Calculated properties

When Pd5TlSe in P4/mmm (r2SCAN structure) is calculated with LAK + Boltzmann transport with a constant mean free path (remark: not checked against measurements), the three-axis-averaged transverse orbital Δρ/ρ(0) at Bℓ = 100 T nm (ℓ the mean free path) is 1.4 %, the three-axis-averaged transverse orbital Δρ/ρ(0) at Bℓ = 1000 T nm (ℓ the mean free path) is 41 %, the longitudinal orbital MR (three-axis average, field × mean free path = 100 T nm) is 0.65 % and the longitudinal orbital MR (three-axis average, field × mean free path = 1000 T nm) is 16 %.
When B2Ir2Sr in Fddd (relaxed using the r2SCAN functional, a the shortest axis and c the longest) is calculated with PBEsol + Boltzmann transport with a constant mean free path (remark: not checked against measurements), the three-axis-averaged transverse orbital Δρ/ρ(0) at Bℓ = 100 T nm (ℓ the mean free path) is 2.1 %, the three-axis-averaged transverse orbital Δρ/ρ(0) at Bℓ = 1000 T nm (ℓ the mean free path) is 62 %, the longitudinal orbital MR (three-axis average, field × mean free path = 100 T nm) is 0.94 % and the longitudinal orbital MR (three-axis average, field × mean free path = 1000 T nm) is 17 %.
We ran r²SCAN + spin-orbit coupling + Boltzmann transport with a constant mean free path on C4Lu4Ni13 in Cmmm (r2SCAN-optimized geometry with lattice parameters c < a < b) (remark: not checked against measurements) and found that its three-axis-averaged transverse orbital Δρ/ρ(0) at Bℓ = 100 T nm (ℓ the mean free path) is 3.7 %, its three-axis-averaged transverse orbital Δρ/ρ(0) at Bℓ = 1000 T nm (ℓ the mean free path) is 70 %, its longitudinal orbital MR (three-axis average, field × mean free path = 100 T nm) is 1.3 % and its longitudinal orbital MR (three-axis average, field × mean free path = 1000 T nm) is 21 %.
When tetragonal C2Y (structure optimized with r2SCAN) is calculated with HSE06 + Boltzmann transport with a constant mean free path (remark: not checked against measurements), the three-axis-averaged transverse orbital Δρ/ρ(0) at Bℓ = 100 T nm (ℓ the mean free path) is 0.90 %, the three-axis-averaged transverse orbital Δρ/ρ(0) at Bℓ = 1000 T nm (ℓ the mean free path) is 15 %, the longitudinal orbital MR (three-axis average, field × mean free path = 100 T nm) is 0.16 % and the longitudinal orbital MR (three-axis average, field × mean free path = 1000 T nm) is 3.5 %.
We ran HSE06 + Boltzmann transport with a constant mean free path on RuSiY in Pnma (r2SCAN-optimized geometry with lattice parameters b < a < c) (remark: not checked against measurements) and found that its three-axis-averaged transverse orbital Δρ/ρ(0) at Bℓ = 100 T nm (ℓ the mean free path) is 1.3 %, its three-axis-averaged transverse orbital Δρ/ρ(0) at Bℓ = 1000 T nm (ℓ the mean free path) is 41 %, its longitudinal orbital MR (three-axis average, field × mean free path = 100 T nm) is 0.47 % and its longitudinal orbital MR (three-axis average, field × mean free path = 1000 T nm) is 11 %.
We ran PBEsol + Boltzmann transport with a constant mean free path on Al3Hf4 in P6/mmm (structure optimized with r2SCAN) (remark: not checked against measurements) and found that its three-axis-averaged transverse orbital Δρ/ρ(0) at Bℓ = 100 T nm (ℓ the mean free path) is 2.2 %, its three-axis-averaged transverse orbital Δρ/ρ(0) at Bℓ = 1000 T nm (ℓ the mean free path) is 59 %, its longitudinal orbital MR (three-axis average, field × mean free path = 100 T nm) is 0.64 % and its longitudinal orbital MR (three-axis average, field × mean free path = 1000 T nm) is 17 %.
We ran r²SCAN + spin-orbit coupling + Boltzmann transport with a constant mean free path on B4ReY in Pbam (r2SCAN-optimized geometry with lattice parameters c < a < b) (remark: not checked against measurements) and found that its three-axis-averaged transverse orbital Δρ/ρ(0) at Bℓ = 100 T nm (ℓ the mean free path) is 2.5 %, its three-axis-averaged transverse orbital Δρ/ρ(0) at Bℓ = 1000 T nm (ℓ the mean free path) is 70 %, its longitudinal orbital MR (three-axis average, field × mean free path = 100 T nm) is 0.69 % and its longitudinal orbital MR (three-axis average, field × mean free path = 1000 T nm) is 13 %.
We ran PBEsol + Boltzmann transport with a constant mean free path on Cu3Au-type Ni3Sn (structure optimized with r2SCAN) (remark: not checked against measurements) and found that its three-axis-averaged transverse orbital Δρ/ρ(0) at Bℓ = 100 T nm (ℓ the mean free path) is 1.4 %, its three-axis-averaged transverse orbital Δρ/ρ(0) at Bℓ = 1000 T nm (ℓ the mean free path) is 46 %, its longitudinal orbital MR (three-axis average, field × mean free path = 100 T nm) is 0.44 % and its longitudinal orbital MR (three-axis average, field × mean free path = 1000 T nm) is 6.8 %.
When FeAl6 in Cmcm (r2SCAN structure, axes b < a < c) is calculated with LAK + Boltzmann transport with a constant mean free path (remark: not checked against measurements), the three-axis-averaged transverse orbital Δρ/ρ(0) at Bℓ = 100 T nm (ℓ the mean free path) is 3.0 %, the three-axis-averaged transverse orbital Δρ/ρ(0) at Bℓ = 1000 T nm (ℓ the mean free path) is 79 %, the longitudinal orbital MR (three-axis average, field × mean free path = 100 T nm) is 1.7 % and the longitudinal orbital MR (three-axis average, field × mean free path = 1000 T nm) is 22 %.
We ran r²SCAN + spin-orbit coupling + Boltzmann transport with a constant mean free path on YPdGe in Imm2 (r2SCAN structure, axes a < c < b) (remark: not checked against measurements) and found that its three-axis-averaged transverse orbital Δρ/ρ(0) at Bℓ = 100 T nm (ℓ the mean free path) is 3.7 %, its three-axis-averaged transverse orbital Δρ/ρ(0) at Bℓ = 1000 T nm (ℓ the mean free path) is 92 %, its longitudinal orbital MR (three-axis average, field × mean free path = 100 T nm) is 1.3 % and its longitudinal orbital MR (three-axis average, field × mean free path = 1000 T nm) is 21 %.
We ran r²SCAN + Boltzmann transport with a constant mean free path on CuPZr4 in P4/mcc (structure optimized with r2SCAN) (remark: not checked against measurements) and found that its three-axis-averaged transverse orbital Δρ/ρ(0) at Bℓ = 100 T nm (ℓ the mean free path) is 5.3 %, its three-axis-averaged transverse orbital Δρ/ρ(0) at Bℓ = 1000 T nm (ℓ the mean free path) is 110 %, its longitudinal orbital MR (three-axis average, field × mean free path = 100 T nm) is 2.2 % and its longitudinal orbital MR (three-axis average, field × mean free path = 1000 T nm) is 28 %.
When CoIn3 in P42/mnm (structure optimized with r2SCAN) is calculated with r²SCAN + Boltzmann transport with a constant mean free path (remark: not checked against measurements), the three-axis-averaged transverse orbital Δρ/ρ(0) at Bℓ = 100 T nm (ℓ the mean free path) is 2.6 %, the three-axis-averaged transverse orbital Δρ/ρ(0) at Bℓ = 1000 T nm (ℓ the mean free path) is 80 %, the longitudinal orbital MR (three-axis average, field × mean free path = 100 T nm) is 1.8 % and the longitudinal orbital MR (three-axis average, field × mean free path = 1000 T nm) is 42 %.
We ran LAK + Boltzmann transport with a constant mean free path on Ge2Ni2Y in I4/mmm (structure optimized with r2SCAN) (remark: not checked against measurements) and found that its three-axis-averaged transverse orbital Δρ/ρ(0) at Bℓ = 100 T nm (ℓ the mean free path) is 0.94 %, its three-axis-averaged transverse orbital Δρ/ρ(0) at Bℓ = 1000 T nm (ℓ the mean free path) is 21 %, its longitudinal orbital MR (three-axis average, field × mean free path = 100 T nm) is 0.46 % and its longitudinal orbital MR (three-axis average, field × mean free path = 1000 T nm) is 9.6 %.
We ran r²SCAN + Boltzmann transport with a constant mean free path on GeLi in I41/a (structure optimized with r2SCAN) (remark: not checked against measurements; its Fermi surface is small, so slight doping could change this greatly) and found that its three-axis-averaged transverse orbital Δρ/ρ(0) at Bℓ = 100 T nm (ℓ the mean free path) is 3.4 %, its three-axis-averaged transverse orbital Δρ/ρ(0) at Bℓ = 1000 T nm (ℓ the mean free path) is 160 %, its longitudinal orbital MR (three-axis average, field × mean free path = 100 T nm) is 1.3 % and its longitudinal orbital MR (three-axis average, field × mean free path = 1000 T nm) is 22 %.
We ran r²SCAN + spin-orbit coupling + Boltzmann transport with a constant mean free path on SrPb in Cmcm (r2SCAN structure, axes c < a < b) (remark: not checked against measurements) and found that its three-axis-averaged transverse orbital Δρ/ρ(0) at Bℓ = 100 T nm (ℓ the mean free path) is 1.2 %, its three-axis-averaged transverse orbital Δρ/ρ(0) at Bℓ = 1000 T nm (ℓ the mean free path) is 41 %, its longitudinal orbital MR (three-axis average, field × mean free path = 100 T nm) is 0.33 % and its longitudinal orbital MR (three-axis average, field × mean free path = 1000 T nm) is 6.9 %.
We ran PBEsol + Boltzmann transport with a constant mean free path on Ba3Cd2Sb4 in C2/m (r2SCAN-relaxed structure, b < c < a) (remark: not checked against measurements; without dispersion, so weakly bound layers or chains may lie too far apart) and found that its three-axis-averaged transverse orbital Δρ/ρ(0) at Bℓ = 100 T nm (ℓ the mean free path) is 5.7 %, its three-axis-averaged transverse orbital Δρ/ρ(0) at Bℓ = 1000 T nm (ℓ the mean free path) is 160 %, its longitudinal orbital MR (three-axis average, field × mean free path = 100 T nm) is 3.4 % and its longitudinal orbital MR (three-axis average, field × mean free path = 1000 T nm) is 46 %.
We ran LAK + Boltzmann transport with a constant mean free path on Ge2Rh2Y in I4/mmm (structure optimized with r2SCAN) (remark: not checked against measurements) and found that its three-axis-averaged transverse orbital Δρ/ρ(0) at Bℓ = 100 T nm (ℓ the mean free path) is 0.64 %, its three-axis-averaged transverse orbital Δρ/ρ(0) at Bℓ = 1000 T nm (ℓ the mean free path) is 19 %, its longitudinal orbital MR (three-axis average, field × mean free path = 100 T nm) is 0.26 % and its longitudinal orbital MR (three-axis average, field × mean free path = 1000 T nm) is 10 %.
We ran r²SCAN + spin-orbit coupling + Boltzmann transport with a constant mean free path on half-Heusler NiSbZn (structure optimized with r2SCAN) (remark: not checked against measurements) and found that its three-axis-averaged transverse orbital Δρ/ρ(0) at Bℓ = 100 T nm (ℓ the mean free path) is 0.50 %, its three-axis-averaged transverse orbital Δρ/ρ(0) at Bℓ = 1000 T nm (ℓ the mean free path) is 18 %, its longitudinal orbital MR (three-axis average, field × mean free path = 100 T nm) is 0.46 % and its longitudinal orbital MR (three-axis average, field × mean free path = 1000 T nm) is 16 %.
We ran LAK + Boltzmann transport with a constant mean free path on Sc2Pd in Fd-3m (r2SCAN structure) (remark: not checked against measurements; it has a gap, or nearly one, in some functional, so may be no metal) and found that its three-axis-averaged transverse orbital Δρ/ρ(0) at Bℓ = 100 T nm (ℓ the mean free path) is 1.6 %, its three-axis-averaged transverse orbital Δρ/ρ(0) at Bℓ = 1000 T nm (ℓ the mean free path) is 47 %, its longitudinal orbital MR (three-axis average, field × mean free path = 100 T nm) is 0.91 % and its longitudinal orbital MR (three-axis average, field × mean free path = 1000 T nm) is 19 %.
We ran HSE06 + Boltzmann transport with a constant mean free path on GaLi2Pt in F-43m (structure optimized with r2SCAN) (remark: not checked against measurements) and found that its three-axis-averaged transverse orbital Δρ/ρ(0) at Bℓ = 100 T nm (ℓ the mean free path) is 0.36 %, its three-axis-averaged transverse orbital Δρ/ρ(0) at Bℓ = 1000 T nm (ℓ the mean free path) is 16 %, its longitudinal orbital MR (three-axis average, field × mean free path = 100 T nm) is 0.20 % and its longitudinal orbital MR (three-axis average, field × mean free path = 1000 T nm) is 6.9 %.
When CaIn2 in P63/mmc (structure optimized with r2SCAN) is calculated with PBEsol + Boltzmann transport with a constant mean free path (remark: not checked against measurements), the three-axis-averaged transverse orbital Δρ/ρ(0) at Bℓ = 100 T nm (ℓ the mean free path) is 2.2 %, the three-axis-averaged transverse orbital Δρ/ρ(0) at Bℓ = 1000 T nm (ℓ the mean free path) is 80 %, the longitudinal orbital MR (three-axis average, field × mean free path = 100 T nm) is 0.60 % and the longitudinal orbital MR (three-axis average, field × mean free path = 1000 T nm) is 9.5 %.
We ran PBEsol + Boltzmann transport with a constant mean free path on ScRuSi in P-62m (r2SCAN structure) (remark: not checked against measurements) and found that its three-axis-averaged transverse orbital Δρ/ρ(0) at Bℓ = 100 T nm (ℓ the mean free path) is 1.5 %, its three-axis-averaged transverse orbital Δρ/ρ(0) at Bℓ = 1000 T nm (ℓ the mean free path) is 47 %, its longitudinal orbital MR (three-axis average, field × mean free path = 100 T nm) is 0.80 % and its longitudinal orbital MR (three-axis average, field × mean free path = 1000 T nm) is 23 %.
When B2Cu5Pd5 in F-43m (structure optimized with r2SCAN) is calculated with r²SCAN + spin-orbit coupling + Boltzmann transport with a constant mean free path (remark: not checked against measurements), the three-axis-averaged transverse orbital Δρ/ρ(0) at Bℓ = 100 T nm (ℓ the mean free path) is 5.0 %, the three-axis-averaged transverse orbital Δρ/ρ(0) at Bℓ = 1000 T nm (ℓ the mean free path) is 81 %, the longitudinal orbital MR (three-axis average, field × mean free path = 100 T nm) is 1.1 % and the longitudinal orbital MR (three-axis average, field × mean free path = 1000 T nm) is 13 %.
When In3Ni2 in P-3m1 (structure optimized with r2SCAN) is calculated with PBEsol + Boltzmann transport with a constant mean free path (remark: not checked against measurements), the three-axis-averaged transverse orbital Δρ/ρ(0) at Bℓ = 100 T nm (ℓ the mean free path) is 0.96 %, the three-axis-averaged transverse orbital Δρ/ρ(0) at Bℓ = 1000 T nm (ℓ the mean free path) is 30 %, the longitudinal orbital MR (three-axis average, field × mean free path = 100 T nm) is 0.45 % and the longitudinal orbital MR (three-axis average, field × mean free path = 1000 T nm) is 9.1 %.
We ran LAK + Boltzmann transport with a constant mean free path on B3V2 in Cmcm (r2SCAN-optimized geometry with lattice parameters c < a < b) (remark: not checked against measurements) and found that its three-axis-averaged transverse orbital Δρ/ρ(0) at Bℓ = 100 T nm (ℓ the mean free path) is 2.0 %, its three-axis-averaged transverse orbital Δρ/ρ(0) at Bℓ = 1000 T nm (ℓ the mean free path) is 46 %, its longitudinal orbital MR (three-axis average, field × mean free path = 100 T nm) is 1.2 % and its longitudinal orbital MR (three-axis average, field × mean free path = 1000 T nm) is 19 %.
When Hf5Rh2In4 in Pbam (r2SCAN structure, axes c < a < b) is calculated with r²SCAN + spin-orbit coupling + Boltzmann transport with a constant mean free path (remark: not checked against measurements), the three-axis-averaged transverse orbital Δρ/ρ(0) at Bℓ = 100 T nm (ℓ the mean free path) is 5.6 %, the three-axis-averaged transverse orbital Δρ/ρ(0) at Bℓ = 1000 T nm (ℓ the mean free path) is 150 %, the longitudinal orbital MR (three-axis average, field × mean free path = 100 T nm) is 1.3 % and the longitudinal orbital MR (three-axis average, field × mean free path = 1000 T nm) is 14 %.
When BaIn2Ir in Cmcm (r²SCAN meta-GGA geometry, axes labelled b, c, a from longest to shortest) is calculated with LAK + Boltzmann transport with a constant mean free path (remark: not checked against measurements), the three-axis-averaged transverse orbital Δρ/ρ(0) at Bℓ = 100 T nm (ℓ the mean free path) is 2.8 %, the three-axis-averaged transverse orbital Δρ/ρ(0) at Bℓ = 1000 T nm (ℓ the mean free path) is 61 %, the longitudinal orbital MR (three-axis average, field × mean free path = 100 T nm) is 1.1 % and the longitudinal orbital MR (three-axis average, field × mean free path = 1000 T nm) is 18 %.
When B2CNi2Y in I4/mmm (structure optimized with r2SCAN) is calculated with LAK + Boltzmann transport with a constant mean free path (remark: not checked against measurements), the three-axis-averaged transverse orbital Δρ/ρ(0) at Bℓ = 100 T nm (ℓ the mean free path) is 1.4 %, the three-axis-averaged transverse orbital Δρ/ρ(0) at Bℓ = 1000 T nm (ℓ the mean free path) is 30 %, the longitudinal orbital MR (three-axis average, field × mean free path = 100 T nm) is 0.59 % and the longitudinal orbital MR (three-axis average, field × mean free path = 1000 T nm) is 15 %.
When epsilon-H2Zr in I4/mmm (structure optimized with r2SCAN) is calculated with HSE06 + Boltzmann transport with a constant mean free path (remark: not checked against measurements), the three-axis-averaged transverse orbital Δρ/ρ(0) at Bℓ = 100 T nm (ℓ the mean free path) is 1.6 %, the three-axis-averaged transverse orbital Δρ/ρ(0) at Bℓ = 1000 T nm (ℓ the mean free path) is 72 %, the longitudinal orbital MR (three-axis average, field × mean free path = 100 T nm) is 0.84 % and the longitudinal orbital MR (three-axis average, field × mean free path = 1000 T nm) is 25 %.
We ran LAK + Boltzmann transport with a constant mean free path on AgCu4Zr in F-43m (structure optimized with r2SCAN) (remark: not checked against measurements) and found that its three-axis-averaged transverse orbital Δρ/ρ(0) at Bℓ = 100 T nm (ℓ the mean free path) is 0.78 %, its three-axis-averaged transverse orbital Δρ/ρ(0) at Bℓ = 1000 T nm (ℓ the mean free path) is 28 %, its longitudinal orbital MR (three-axis average, field × mean free path = 100 T nm) is 0.44 % and its longitudinal orbital MR (three-axis average, field × mean free path = 1000 T nm) is 9.4 %.
We ran LAK + Boltzmann transport with a constant mean free path on Li2MgTl in Fm-3m (structure optimized with r2SCAN) (remark: not checked against measurements) and found that its three-axis-averaged transverse orbital Δρ/ρ(0) at Bℓ = 100 T nm (ℓ the mean free path) is 0.67 %, its three-axis-averaged transverse orbital Δρ/ρ(0) at Bℓ = 1000 T nm (ℓ the mean free path) is 28 %, its longitudinal orbital MR (three-axis average, field × mean free path = 100 T nm) is 0.41 % and its longitudinal orbital MR (three-axis average, field × mean free path = 1000 T nm) is 15 %.
When AlB2-type B2Lu (structure optimized with r2SCAN) is calculated with LAK + Boltzmann transport with a constant mean free path (remark: not checked against measurements), the three-axis-averaged transverse orbital Δρ/ρ(0) at Bℓ = 100 T nm (ℓ the mean free path) is 0.31 %, the three-axis-averaged transverse orbital Δρ/ρ(0) at Bℓ = 1000 T nm (ℓ the mean free path) is 17 %, the longitudinal orbital MR (three-axis average, field × mean free path = 100 T nm) is 0.095 % and the longitudinal orbital MR (three-axis average, field × mean free path = 1000 T nm) is 6.2 %.